Calculated properties

Task: estimate the DFT-r2SCAN result for Co3RhAs4P4 (space group P1).
Answer: hole mass (harmonic mean over directions) 0.319 m_e, median energy of the optical transitions 2.967 eV and energy of mixing from RhAsP and CoAsP in the P21/c structure 16.15 meV/atom

Task: estimate the DFT-r2SCAN result for Li2ScInTe4 (space group Fdd2) (remark: doubtful: the gap is so narrow that the bands may be inverted).
Answer: hole mass (harmonic mean over directions) 0.344 m_e